DFT results

Crystal	Symmetry	Case	experiment	Method	Remark	Result
Cd4S3	R-3m, rhombohedral	-	-	HSE06	-	calculated energy band gap 0.00 eV
RbSeO2F	P21/m, monoclinic	+1.6% biaxial strain in the (001) plane, other dimensions held	-	MACE-MPA-0 (machine-learned potential)	-	strain energy per atom 1.344 meV atom⁻¹; average in-plane stress (tensile positive) 0.562 GPa
Sc3TeS2	P-3m1, trigonal	at 2 GPa	-	r²SCAN+D3(BJ)	-	mean atomic volume 21.6 Å³ per atom
CaPb2Ti3O9	Cmmm, orthorhombic	at 4.5 GPa	-	HSE06	-	length of lattice vector a 5.477 Å; lattice constant b 16.41 Å; c-axis length 3.869 Å; crystallographic density Dx 7.087 g cm⁻³; average nearest-neighbour interatomic distance 2.087 Å; average of the 6 shortest interatomic distances from the Ti site 1.935 Å
Ti6C	P-31m, trigonal	-	-	r2SCAN	-	crystallographic density Dx 4.488 g cm⁻³; average nearest-neighbour interatomic distance 2.104 Å; length of lattice vector a 5.147 Å; c-axis length 4.826 Å; average distance from the Ti site to the atoms in its nearest-neighbour shell 2.104 Å
In4BaAs2	R-3m, rhombohedral	-	-	HSE06	-	calculated energy band gap 0.00 eV
Ti3NbCo4	R-3m, rhombohedral	-	-	PBEsol+SOC	-	D(E) averaged from about 0.2 eV below to about 0.2 eV above EF 0.998 states/eV per atom; highest spin magnetic moment among all atomic sites 0.330 μB; largest magnitude of the atomic orbital moment μL 0.013 μB
LaNiGeN	P4/nmm, tetragonal	-	-	PET-OMat-S (machine-learned potential)	-	bulk modulus 123 GPa
Hf2NbGeO8	Cmmm, orthorhombic	-	-	r²SCAN+rVV10	doubtful: a missing or small moment may come from starting with too little spin, or none	D(E) averaged from about 0.4 eV below to about 0.4 eV above EF 0.144 states/eV per atom
Sc4ZrN5	I4/m, tetragonal	on the lattice of Y4ZrN5	-	PBEsol	-	bulk modulus 85 GPa
rocksalt lutetium bismuthide	Fm-3m, cubic	-0.5% uniaxial strain along [001]	-	PET-OMAD-S (machine-learned potential)	without LO-TO splitting	highest optical phonon frequency at Γ 103 cm⁻¹
Hf4C2AsSe	P-6m2	-0.75% biaxial strain in the (0001) plane	-	PBEsol	-	calculated energy band gap 0.00 eV
CaMgGa2Al	I-4m2, tetragonal	-	-	r2SCAN	-	mean atomic volume 20.8 Å³ per atom
YLuSb	P4/nmm, tetragonal	on the lattice of YScSb	-	r2SCAN	-	D(E) averaged from about 0.2 eV below to about 0.2 eV above EF 0.661 states/eV per atom; Hill-averaged shear modulus GH 48.45 GPa; Hill Young's modulus EH 122.8 GPa; elastic modulus C11 132.0 GPa; elastic modulus C12 71.84 GPa; elastic modulus C13 48.20 GPa
ErTeBr	Pmmn, orthorhombic	on the lattice of ErSeBr	-	r²SCAN+D3(BJ)	-	calculated energy band gap 0.00 eV
Y3NbO7	Pnma, orthorhombic	-	-	PBEsol	-	mean atomic volume 13.0 Å³ per atom
Hf3Rh2PdAl3	P-62m, hexagonal	-1% biaxial strain in the (0001) plane	-	LAK	-	D(E) averaged from about 0.2 eV below to about 0.2 eV above EF 0.407 states/eV per atom
Au2Mn	I4/mmm, tetragonal	-	-	HSE06	doubtful: it includes the strain energy of another functional's geometry	heat of formation -0.34 eV atom⁻¹
KBrF6 (potassium hexafluorobromate)	R-3m, rhombohedral	-	-	r2SCAN	-	bulk modulus 23 GPa
CuS (copper(II) sulfide)	P63mc, hexagonal	-	CuS (P63/mmc): formation enthalpy -53.1 kJ/mol (298 K)	PET-MAD-S 1.6 (machine-learned potential)	-	heat of formation -0.28 eV atom⁻¹
Cu2CdSiS3Se	Cm	-	-	vdW-DF3-opt1	-	mean atomic volume 19.6 Å³ per atom
MgCa	Pm-3m, cubic	-	-	HSE12+SOC	-	bulk modulus 26 GPa
InGaAl3Sb5	R3m	+3% biaxial strain in the (0001) plane	-	vdW-DF	doubtful: the gap is so narrow that the bands may be crossed or inverted	calculated direct band gap 0.040 eV
ordered YLiSe0.75S0.25Te	Pm, monoclinic	-	-	HSE06	-	calculated energy band gap 2.56 eV
InSb3S3Te3	Pm, monoclinic	-	-	r²SCAN0	-	calculated energy band gap 1.13 eV
AuCuIn2Bi4	P3m1, trigonal	-	-	PET-OMat-S (machine-learned potential)	-	mean atomic volume 28.5 Å³ per atom
B20-type manganese monogermanide	-	+1.5% uniaxial strain along [001]	unstrained MnGe (B20, P213): saturation moment per atom 0.95 μB (in a saturating field, 5 K, approximate; field-induced technical saturation above about 13 T, helimagnet, magnetization curves)	HSE12s	-	net magnetization 1.59 μ_B/atom
W2Ru5Co	Amm2, orthorhombic	-	-	HSE12	-	mean atomic volume 13.3 Å³ per atom
In6TeSe2S3	P3m1, trigonal	-2% uniaxial strain along [11-20]	-	PET-OMat-S+D3(BJ) (machine-learned potential)	-	mean atomic volume 28.4 Å³ per atom
Fe6InSb	P4/mmm	-	-	PBEsol	without LO-TO splitting	highest optical phonon frequency at Γ 266 cm⁻¹
LaYSn2Sb2O12	P31m	+1.5% biaxial strain in the (0001) plane	-	PBEsol	-	electron band mass 0.49 mₑ
ordered Mo2In0.5Al0.5C	P-6m2, hexagonal	-	-	HSE06	-	calculated energy band gap 0.00 eV